First-principles data

We ran r²SCAN on BaIn$_2$GaSn (space group Imm2, no. 44) and found that its bare Drude plasma energy is 4.62 eV, its lowest of the three principal unscreened plasma energies is 1.92 eV, its lowest plasmon energy is 10.92 eV, its solar absorptance of an opaque sample is 38 %, its T$_{lum}$ (film thickness 10 nm) is 17 % and its hyperbolic window width is 0.53 eV.
When Y7Pt2S2 (space group Imm2) is calculated with r²SCAN, the bare Drude plasma energy is 2.02 eV, the lowest of the three principal unscreened plasma energies is 1.02 eV, the lowest plasmon energy is 14.06 eV, the solar absorptance of an opaque sample is 52 %, the T$_{lum}$ (film thickness 10 nm) is 39 % and the hyperbolic window width is 0.00 eV.
When Zr$_2$ZnSb$_3$ (space group P-4m2, no. 115) is calculated with r²SCAN, the bare Drude plasma energy is 3.69 eV, the lowest of the three principal unscreened plasma energies is 2.37 eV, the lowest plasmon energy is 16.68 eV, the solar absorptance of an opaque sample is 50 %, the T$_{lum}$ (film thickness 10 nm) is 31 % and the hyperbolic window width is 0.00 eV.
We ran r²SCAN on ZrCrP (space group P4/nmm, no. 129) and found that its bare Drude plasma energy is 2.22 eV, its lowest plasmon energy is 19.45 eV, its solar absorptance of an opaque sample is 43 %, its T$_{lum}$ (film thickness 10 nm) is 22 %, its hyperbolic window width is 0.00 eV and its average imaginary part of the interband relative permittivity (800–2500 nm) is 43.
We ran r²SCAN on ScRhIr2B (space group P4/mmm) and found that its bare Drude plasma energy is 3.82 eV, its lowest plasmon energy is 14.49 eV, its solar absorptance of an opaque sample is 49 %, its T$_{lum}$ (film thickness 10 nm) is 21 %, its hyperbolic window width is 0.00 eV and its average imaginary part of the interband relative permittivity (800–2500 nm) is 17.
When La2Pd3PtZn4 (space group P-4m2) is calculated with r²SCAN, the bare Drude plasma energy is 4.28 eV, the lowest of the three principal unscreened plasma energies is 3.65 eV, the lowest plasmon energy is 10.89 eV, the localized surface plasmon resonance quality factor −ε$_1$/ε$_2$ at 633 nm is 0.41, the solar absorptance of an opaque sample is 35 % and the T$_{lum}$ (film thickness 10 nm) is 31 %.
When La$_2$Cu$_5$Zn$_{12}$ (space group R-3m, no. 166) is calculated with r²SCAN, the bare Drude plasma energy is 4.14 eV, the lowest of the three principal unscreened plasma energies is 3.83 eV, the lowest plasmon energy is 12.43 eV, the localized surface plasmon resonance quality factor −ε$_1$/ε$_2$ at 633 nm is 0.43, the solar absorptance of an opaque sample is 30 % and the T$_{lum}$ (film thickness 10 nm) is 23 %.
When CuAuSn (space group I4/mmm, no. 139) is calculated with r²SCAN, the bare Drude plasma energy is 7.36 eV, the lowest of the three principal unscreened plasma energies is 5.82 eV, the lowest plasmon energy is 13.60 eV, the localized surface plasmon resonance quality factor −ε$_1$/ε$_2$ at 633 nm is 1.3, the solar absorptance of an opaque sample is 22 % and the T$_{lum}$ (film thickness 10 nm) is 23 %.